When monoclinic Ca₂IrNiO₆ in C2/m, #12 is calculated with r²SCAN+rVV10, the calculated highest occupied to lowest unoccupied eigenvalue gap is 0.191 eV.
When titanium substituting for cadmium in wurtzite CdS (12.5% Ti) is calculated with CAM-B3LYP, the calculated highest occupied to lowest unoccupied eigenvalue gap is 3.461 eV, the total spin magnetic moment of the cell is 1.999 μ_B and the maximum local spin moment is 1.618 μ_B.
We ran r²SCAN+rVV10 on monoclinic Sc₄Cu₄PO₇ in Cm, #8 (close pair) and found that its calculated highest occupied to lowest unoccupied eigenvalue gap is 0.000 eV.
We ran HSE06 on phosphorus substituting for carbon in monoclinic SnC₂O₄ in C2/c, #15 (1 in 12) and found that its calculated highest occupied to lowest unoccupied eigenvalue gap is 1.586 eV, its total spin magnetic moment of the cell is 1 μ_B and its maximum local spin moment is 0.111 μ_B.
When BaGa in R-3m is calculated with MS0, the calculated highest occupied to lowest unoccupied eigenvalue gap is 0.000 eV.
When a neutral iodine-site vacancy (site 1 of 2) in triclinic PtBr₂I₂ in P1̄, #2 (30-atom cell) is calculated with rVV10, the calculated highest occupied to lowest unoccupied eigenvalue gap is 0.000 eV.
When BaAgSb in P63/mmc is calculated with PBEsol, the calculated highest occupied to lowest unoccupied eigenvalue gap is 0.000 eV.
When a neutral gallium antisite on the indium site (site 1 of 6) in monoclinic In₆GaP₆Sb in Cm, #8 (42-atom cell) is calculated with PBEsol (remark: doubtful: it relaxed to a cell whose proportions differ from the given one's by over 8%), the calculated highest occupied to lowest unoccupied eigenvalue gap is 0.000 eV.
When a neutral gallium-site vacancy (site 2 of 4) in trigonal Ga₄Al₂P₅As in P3m1, #156 (36-atom cell) is calculated with PBEsol, the calculated highest occupied to lowest unoccupied eigenvalue gap is 0.000 eV.
We ran HSE06 on a neutral aluminum-site vacancy (site 1 of 2) in monoclinic ordered In₀.₆₂₅Ga₀.₁₂₅Al₀.₂₅As in Pm, #6 (32-atom cell) (remark: doubtful: the moment doesn't fit the electron count, so bands are partly filled on this k-mesh) and found that its calculated highest occupied to lowest unoccupied eigenvalue gap is 0.000 eV, its total spin magnetic moment of the cell is 1.75 μ_B and its maximum local spin moment is 0.266 μ_B.
When hexagonal SrAuAs in P6₃/mmc, #194 is calculated with HSE06, the calculated highest occupied to lowest unoccupied eigenvalue gap is 0.038 eV.
We ran rVV10 on a neutral tellurium antisite on the indium site in orthorhombic AuInTe₂ in Pbcn, #60 (32-atom cell) and found that its calculated highest occupied to lowest unoccupied eigenvalue gap is 0.000 eV.
When a neutral indium-site vacancy (site 4 of 7) in monoclinic ordered In₀.₈₇₅Al₀.₁₂₅P₀.₈₇₅As₀.₁₂₅ in Pm, #6 (32-atom cell) is calculated with DSH (remark: doubtful: the step to a band edge, which was taken from another method's bands, may not hold here), the calculated highest occupied to lowest unoccupied eigenvalue gap is 0.000 eV.
When selenium substituting for iodine in hexagonal NaICl₂ in P6₃/mmc, #194 (1 in 8) is calculated with HSE06+SOC, the calculated highest occupied to lowest unoccupied eigenvalue gap is 1.294 eV, the total spin magnetic moment of the cell is 1.004 μ_B, the maximum local spin moment is 0.534 μ_B and the largest orbital moment magnitude on any atom is 0.479 μ_B.
When a neutral tin-site vacancy (next to 3 Ge and 1 Sn) in monoclinic ordered Sn₀.₁₈₇₅Ge₀.₁₈₇₅Si₀.₆₂₅ in Cm, #8 (32-atom cell) is calculated with r2SCAN, the calculated highest occupied to lowest unoccupied eigenvalue gap is 0.000 eV.
When Ti substituting for Cu in stannite Cu2ZnGeSe4 in I-42m (1 in 8) is calculated with PBEsol, the calculated highest occupied to lowest unoccupied eigenvalue gap is 0.000 eV.
We ran HSE06 on chromium substituting for zinc in tetragonal Cu₂ZnGeTe₄ in I4̄2m, #121 (1 in 4) and found that its calculated highest occupied to lowest unoccupied eigenvalue gap is 0.000 eV, its total spin magnetic moment of the cell is 4 μ_B and its maximum local spin moment is 3.903 μ_B.
When a neutral phosphorus-site vacancy (next to 4 In) in trigonal In₅AlP₂As₄ in P3m1, #156 (48-atom cell) is calculated with r2SCAN (remark: doubtful: the moment doesn't fit the electron count, so bands are partly filled on this k-mesh), the calculated highest occupied to lowest unoccupied eigenvalue gap is 0.000 eV.
We ran M06-SX on a neutral Se vacancy (site 1 of 3) in Hg7Se3Te4 in Cm (42-atom cell) and found that its calculated highest occupied to lowest unoccupied eigenvalue gap is 0.157 eV.
When Sc2InN3 in P4/mmm is calculated with LDA, the calculated highest occupied to lowest unoccupied eigenvalue gap is 0.168 eV.
When W substituting for Nb in Nb3Al2C in P4132 (1 in 12) is calculated with OFR2, the calculated highest occupied to lowest unoccupied eigenvalue gap is 0.000 eV.
We ran PBEsol on YSc4AlN6 in Pm (remark: doubtful: it relaxed to a cell whose proportions differ from the given one's by over 8%) and found that its calculated highest occupied to lowest unoccupied eigenvalue gap is 0.130 eV.
When a neutral indium-site vacancy (next to 1 N) in tetragonal In₅NP₄ in I4̄, #82 (30-atom cell) is calculated with N12, the calculated highest occupied to lowest unoccupied eigenvalue gap is 0.000 eV.
When monoclinic ordered Ta₀.₅Nb₀.₅P in Pc, #7 is calculated with HSE06, the calculated highest occupied to lowest unoccupied eigenvalue gap is 0.044 eV.